Relaxed structures from a DFT study of randomly placed I atoms on Cu sites in Cu (Fm-3m); 5.8 per 100 lattice sites

They can include metastable forms, forms that only their symmetry keeps from distorting, and reference structures, such as a clean host or a free molecule. Many lattices were held, and may come from another functional. Learned potentials proposed many of the starting structures, and made any amorphous part.

A periodic cell (196 Cu and 12 I atoms), relaxed in PBEsol with the lattice free:
208
Lattice="3.6902 -8.917 9.1452 3.1522 -7.6803 -11.3056 12.707 5.7996 0.5334" pbc="T T T"
Cu 4.51 -7.807 -9.614
Cu 6.189 -6.036 -9.563
Cu 8.119 -4.653 -9.438
Cu 10.325 -5.812 -9.303
Cu 12.186 -4.122 -9.195
Cu 15.598 -3.902 -9.147
Cu 13.932 -2.149 -9.066
Cu 9.964 -3.346 -8.831
Cu 4.578 -9.638 -7.803
Cu 6.205 -7.73 -7.789
Cu 4.43 -5.968 -7.788
Cu 10.334 -7.582 -7.503
Cu 12.104 -5.8 -7.403
Cu 15.632 -5.705 -7.317
Cu 13.821 -3.946 -7.334
Cu 15.495 -2.072 -7.26
Cu 9.754 -5.174 -7.046
I 7.446 -4.03 -6.868
Cu 11.421 -3.427 -6.822
Cu 13.028 -1.553 -6.775
Cu 14.732 0.341 -6.72
Cu 6.398 -9.704 -6.166
Cu 4.432 -7.806 -6.008
I 8.245 -7.369 -5.894
Cu 6.034 -5.965 -5.882
Cu 8.16 -11.455 -5.796
Cu 12.076 -7.53 -5.612
Cu 15.646 -7.459 -5.508
Cu 13.803 -5.714 -5.539
Cu 17.357 -5.684 -5.49
Cu 15.522 -3.933 -5.484
Cu 3.771 -5.395 -5.448
Cu 5.408 -3.515 -5.262
Cu 7.307 -1.686 -5.264
Cu 9.4 -3.471 -5.183
Cu 11.246 -5.229 -5.065
Cu 11.116 -1.629 -5.102
Cu 12.754 0.28 -5.065
Cu 10.159 -8.895 -5.041
Cu 13.008 -3.363 -4.994
Cu 14.737 -1.594 -4.966
Cu 6.361 -11.568 -4.132
Cu 7.993 -9.686 -4.125
Cu 8.289 -13.17 -4.029
Cu 9.978 -11.27 -3.9
I 5.435 -9.102 -3.842
Cu 13.748 -7.457 -3.767
Cu 15.634 -9.206 -3.687
Cu 17.366 -7.485 -3.708
Cu 14.014 -11.142 -3.602
Cu 11.992 -9.283 -3.56
Cu 15.551 -5.744 -3.648
Cu 7.388 -3.656 -3.618
Cu 5.354 -1.677 -3.638
Cu 7.24 0.176 -3.597
Cu 3.756 -7.193 -3.545
Cu 5.616 -5.383 -3.531
Cu 3.689 -3.491 -3.541
Cu 9.188 -1.685 -3.514
Cu 9.296 -5.258 -3.378
Cu 10.847 0.192 -3.39
Cu 7.636 -7.117 -3.313
Cu 11.066 -7.029 -3.329
Cu 12.94 -5.151 -3.253
Cu 11.017 -3.439 -3.336
Cu 12.547 2.183 -3.26
Cu 14.72 -3.38 -3.197
Cu 12.73 -1.657 -3.194
I 14.52 0.384 -3.148
Cu 9.703 -9.087 -2.619
Cu 8.239 -14.927 -2.288
Cu 6.415 -13.176 -2.301
Cu 8.098 -11.331 -2.266
Cu 10.071 -13.194 -2.211
Cu 13.817 -13.142 -2.02
Cu 12.133 -11.327 -1.987
Cu 13.674 -9.117 -1.989
Cu 1.699 -3.409 -1.921
Cu 17.473 -9.134 -1.843
Cu 3.877 -5.438 -1.785
Cu 5.433 -3.587 -1.753
Cu 3.508 -1.716 -1.83
Cu 5.21 0.106 -1.829
Cu 5.764 -10.779 -1.659
Cu 5.618 -7.184 -1.72
Cu 7.365 -5.311 -1.672
I 7.197 -1.655 -1.66
Cu 7.481 -8.909 -1.587
Cu 9.161 -3.523 -1.595
Cu 9.123 0.204 -1.596
Cu 9.285 -6.989 -1.49
Cu 12.72 -6.852 -1.53
Cu 16.748 -6.632 -1.517
Cu 10.984 -5.18 -1.516
Cu 10.861 -1.676 -1.527
Cu 12.403 0.222 -1.481
Cu 10.763 2.046 -1.542
Cu 12.484 3.927 -1.465
Cu 14.681 -5.059 -1.422
Cu 12.75 -3.432 -1.448
Cu 14.559 -1.78 -1.366
I 15.459 -10.651 -1.161
Cu 16.46 -3.34 -1.223
Cu 11.453 -8.865 -1.012
Cu 6.466 -14.946 -0.502
Cu 8.121 -13.145 -0.447
I 10.038 -11.186 -0.431
Cu 3.57 -3.494 -0.115
Cu 1.546 -1.831 -0.106
Cu 3.757 -7.358 -0.044
Cu 3.299 -0.018 -0.032
Cu 5.122 1.693 -0.04
Cu 5.701 -12.572 0.063
Cu 5.592 -8.997 0.072
I 14.704 -7.254 0.069
Cu 7.323 -7.108 0.143
Cu 5.496 -5.395 0.068
Cu 7.404 -10.708 0.199
Cu 7.206 -3.546 0.229
Cu 5.196 -1.578 0.216
Cu 7.141 0.261 0.201
Cu 8.987 1.925 0.211
Cu 9.205 -8.743 0.253
Cu 9.061 -5.213 0.259
Cu 10.851 -3.446 0.29
Cu 9.082 -1.66 0.307
Cu 12.586 -1.687 0.324
Cu 10.772 0.159 0.318
Cu 12.48 2.093 0.29
Cu 10.703 3.786 0.282
Cu 10.955 -6.896 0.358
Cu 12.718 -5.124 0.378
I 14.48 0.263 0.393
Cu 16.526 -5.05 0.528
Cu 14.563 -3.393 0.471
Cu 16.827 -8.706 0.604
I 12.902 -10.009 1.253
Cu 1.571 -3.674 1.718
Cu 5.15 -3.592 1.698
Cu 3.214 -1.812 1.705
Cu 5.42 -7.218 1.837
Cu 3.58 -5.52 1.799
Cu 7.412 -12.505 1.94
Cu 5.535 -10.749 1.854
Cu 7.304 -8.887 1.944
Cu 7.195 -5.384 1.939
Cu 7.104 -1.497 1.87
Cu 5.174 0.31 1.933
Cu 9.061 -7.032 2.021
Cu 9.04 -3.447 2.028
Cu 8.984 0.157 2.039
Cu 9.109 -10.58 2.11
Cu 10.888 -8.682 2.141
Cu 10.879 -5.191 2.121
Cu 10.83 -1.65 2.105
Cu 10.784 1.921 2.108
Cu 12.755 -6.881 2.218
Cu 12.684 -3.4 2.153
Cu 12.514 0.175 2.208
Cu 14.829 -8.702 2.346
Cu 14.582 -5.109 2.251
Cu 16.348 -3.275 2.288
Cu 14.444 -1.632 2.281
Cu 16.545 -6.816 2.361
Cu 4.914 -1.627 3.355
Cu 3.33 -3.741 3.479
Cu 5.555 -12.463 3.618
Cu 5.398 -8.968 3.62
Cu 3.475 -7.324 3.553
Cu 5.217 -5.537 3.646
Cu 7.268 -10.677 3.727
Cu 7.178 -7.145 3.732
I 6.76 -3.306 3.697
Cu 9.087 -8.817 3.81
Cu 9.036 -5.365 3.787
Cu 9.037 -1.553 3.809
Cu 12.817 -8.776 3.916
Cu 10.921 -6.971 3.893
Cu 10.854 -3.429 3.863
Cu 10.762 0.17 3.944
Cu 14.569 -6.872 4.031
Cu 12.696 -5.146 3.975
Cu 14.437 -3.349 4.038
Cu 12.572 -1.612 3.978
Cu 14.316 0.217 4.018
Cu 16.332 -5.017 4.089
Cu 3.333 -5.563 5.322
Cu 5.382 -10.692 5.401
Cu 5.225 -7.251 5.442
Cu 7.159 -8.9 5.486
Cu 8.984 -7.082 5.586
Cu 6.989 -5.504 5.588
Cu 12.718 -6.984 5.725
Cu 10.894 -5.297 5.726
Cu 14.416 -5.073 5.836
I 9.005 -3.451 5.845
Cu 12.576 -3.388 5.81
Cu 10.821 -1.556 5.787
Cu 14.303 -1.575 5.827
Cu 16.187 -3.254 5.88
Cu 5.254 -8.996 7.226
Cu 3.362 -7.298 7.151
Cu 7.007 -7.207 7.312
Cu 10.825 -7.062 7.437
Cu 8.854 -5.432 7.506
Cu 12.603 -5.222 7.581
Cu 14.315 -3.31 7.644
Cu 16.093 -3.27 9.485

A periodic cell (196 Cu and 12 I atoms), relaxed in PBEsol with the lattice free:
208
Lattice="3.0394 -7.67 -11.6082 -10.8164 3.2249 -7.8994 7.1817 11.0677 -3.212" pbc="T T T"
Cu -1.652 3.178 -20.584
Cu 0.03 5.023 -20.431
I -4.203 2.999 -19.408
Cu -1.793 1.221 -18.889
Cu -7.11 -4.152 -18.844
Cu -5.39 -2.289 -18.807
Cu -3.561 -0.538 -18.822
Cu -1.873 5.102 -18.776
Cu 0.025 3.206 -18.745
Cu -0.099 6.78 -18.707
Cu -5.559 0.964 -18.572
Cu 1.722 5.084 -18.581
Cu -5.387 -4.134 -17.119
Cu -7.335 -2.411 -17.124
Cu -3.622 -2.312 -17.033
Cu -1.911 -0.476 -16.984
Cu 1.599 -0.384 -16.99
Cu -4.052 5.069 -16.985
Cu -5.58 -0.674 -16.932
Cu -3.823 1.122 -16.875
Cu -0.098 1.337 -16.948
I -2.029 3.18 -16.947
Cu -2.273 6.736 -16.925
Cu 3.375 1.48 -16.84
Cu 1.631 3.259 -16.796
Cu -0.138 5.097 -16.84
I -0.458 8.628 -16.821
Cu 3.347 5.125 -16.654
Cu 1.63 6.839 -16.713
Cu 5.025 3.453 -16.582
Cu -7.596 -0.56 -15.456
Cu -2.078 -5.978 -15.309
Cu -3.712 -4.134 -15.255
Cu -5.494 -2.423 -15.302
Cu 1.444 -2.163 -15.304
Cu -5.729 1.24 -15.301
Cu -1.952 -2.291 -15.162
Cu -3.786 -0.594 -15.153
Cu -4.148 6.8 -15.165
Cu 3.179 -0.452 -15.144
Cu -0.271 -0.41 -15.144
Cu -4.03 3.137 -15.135
Cu -2.081 1.261 -15.043
Cu 1.506 1.449 -15.035
Cu -0.268 3.212 -15.001
Cu -2.251 5.069 -15.04
Cu -2.441 8.638 -15.025
I -0.015 -4.326 -14.866
Cu 3.241 3.352 -14.878
Cu 1.452 5.064 -14.926
Cu -0.417 6.747 -14.943
Cu 1.451 8.681 -14.878
I 5.247 1.016 -14.81
Cu 3.222 6.896 -14.789
Cu 5.028 5.136 -14.65
Cu 7.144 3.529 -14.374
Cu -7.584 1.112 -13.684
Cu 2.936 -2.327 -13.493
Cu -5.673 -0.543 -13.532
Cu -5.893 3.073 -13.518
Cu -3.83 -2.366 -13.397
Cu -3.968 1.292 -13.444
Cu -4.145 4.933 -13.411
Cu -2.095 -0.519 -13.308
Cu 1.366 -0.381 -13.324
Cu -0.374 1.382 -13.255
Cu -2.235 3.153 -13.33
Cu -2.305 6.797 -13.314
Cu -4.225 8.49 -13.309
Cu -2.117 -4.148 -13.227
Cu -0.281 -2.208 -13.183
Cu 1.375 3.247 -13.164
Cu -0.455 4.98 -13.228
Cu -0.494 8.624 -13.244
Cu -2.294 10.314 -13.21
Cu 3.186 1.618 -13.143
Cu 1.336 6.836 -13.148
I 5.127 -3.615 -13.002
Cu 3.165 5.067 -13.025
Cu 3.113 8.699 -13.044
Cu 5.089 3.368 -12.93
Cu 4.938 6.948 -12.908
Cu -0.204 -5.918 -12.845
Cu 1.69 -4.274 -12.82
Cu 7.25 1.835 -12.766
Cu 6.797 5.282 -12.729
Cu 8.935 3.574 -12.585
Cu -2.895 12.804 -12.329
Cu -5.798 1.203 -11.802
Cu -7.721 -0.537 -11.727
Cu -4.157 3.11 -11.675
Cu -6.081 4.872 -11.721
Cu -4.012 -0.551 -11.639
Cu -2.284 1.321 -11.569
Cu -2.334 4.927 -11.576
Cu -4.079 6.678 -11.632
Cu -2.167 -2.319 -11.5
I 3.292 -0.448 -11.501
Cu -0.516 3.169 -11.474
Cu -0.552 6.789 -11.491
Cu -2.328 8.553 -11.506
Cu -0.422 -0.439 -11.433
Cu 1.302 1.454 -11.375
Cu 1.263 5.021 -11.375
Cu 1.196 8.651 -11.408
Cu -0.577 10.429 -11.405
Cu -0.342 -4.04 -11.301
Cu 1.394 -2.294 -11.338
Cu 3.128 3.301 -11.272
Cu 3.033 6.87 -11.287
Cu 4.91 5.135 -11.145
Cu 3.368 -3.911 -10.962
Cu 5.078 1.821 -11.039
Cu 6.906 3.513 -10.987
Cu 6.69 7.048 -11.001
Cu -6.292 7.206 -11.026
Cu 1.64 -5.666 -10.905
I -8.103 2.024 -10.884
Cu 8.56 5.388 -10.939
Cu -4.608 9.02 -10.842
Cu -2.889 10.9 -10.697
Cu -1.19 12.775 -10.535
Cu -5.944 -0.582 -9.963
Cu -4.204 1.285 -9.899
Cu -5.966 3.12 -9.886
Cu -4.246 4.887 -9.908
Cu -2.349 -0.499 -9.781
Cu -2.421 3.126 -9.822
Cu -2.389 6.737 -9.78
Cu -0.564 1.35 -9.702
Cu -0.624 4.968 -9.724
Cu -0.64 8.594 -9.653
Cu -0.462 -2.24 -9.612
Cu 1.241 3.214 -9.628
Cu 1.12 6.837 -9.646
Cu 2.862 8.684 -9.558
Cu 1.079 10.462 -9.596
Cu 1.323 -0.42 -9.536
Cu 2.982 5.065 -9.515
Cu 1.448 -3.839 -9.37
Cu 3.182 1.511 -9.423
Cu 4.735 6.877 -9.415
Cu 4.891 3.441 -9.301
Cu -6.442 8.795 -9.258
Cu 3.265 -2.067 -9.234
Cu 6.668 5.232 -9.211
Cu 5.147 -0.169 -9.123
Cu -6.577 5.408 -9.146
Cu -4.709 7.14 -9.073
Cu 8.357 7.262 -8.965
Cu -2.965 9.052 -8.953
Cu -8.418 3.686 -8.946
Cu -1.224 10.924 -8.855
Cu -6.08 1.229 -8.18
Cu -4.272 -0.552 -8.14
Cu -2.506 1.302 -8.091
Cu -4.305 3.082 -8.11
Cu -2.537 4.954 -8.068
Cu -2.387 -2.334 -7.979
Cu -0.645 -0.472 -7.958
Cu -0.689 3.185 -8.004
Cu 1.204 1.453 -7.923
Cu 1.071 5.022 -7.882
Cu -0.716 6.784 -7.917
Cu 2.752 6.864 -7.837
Cu 1.046 8.654 -7.768
Cu 4.576 8.715 -7.781
Cu 2.723 10.513 -7.816
Cu 2.965 3.281 -7.72
Cu 1.301 -2.126 -7.647
Cu 3.243 -0.217 -7.601
Cu 4.962 1.687 -7.462
Cu 4.672 5.072 -7.537
Cu 6.363 6.845 -7.424
Cu -6.639 3.581 -7.334
Cu -4.88 5.382 -7.299
Cu -3.063 7.232 -7.224
Cu -1.296 9.098 -7.093
Cu 0.409 10.948 -6.966
Cu 7.558 8.734 -6.866
Cu -4.424 1.284 -6.395
Cu -2.604 3.157 -6.387
Cu -2.581 -0.525 -6.34
Cu -0.834 1.386 -6.327
Cu 1.002 3.193 -6.166
Cu -0.865 4.968 -6.211
Cu -0.72 -2.295 -6.051
Cu 0.911 6.818 -6.044
Cu 3.145 1.644 -5.872
Cu 2.643 4.954 -5.933
I 1.278 -0.166 -5.799
I 4.17 7.006 -5.657
I 4.356 10.43 -5.658
Cu -6.695 1.73 -5.556
Cu 4.769 3.436 -5.577
Cu -4.955 3.575 -5.516
Cu -3.231 5.457 -5.51
Cu -2.721 1.282 -4.746
Cu -0.826 3.102 -4.586
Cu 6.361 7.744 -4.629
Cu -0.988 -0.404 -4.426
Cu 0.73 4.973 -4.343
Cu 2.537 3.245 -4.194
Cu 2.836 5.769 -3.465
I 0.392 1.529 -2.876
Cu 4.534 7.555 -2.901
Cu 6.105 9.479 -2.774
Cu -0.995 0.41 -1.007
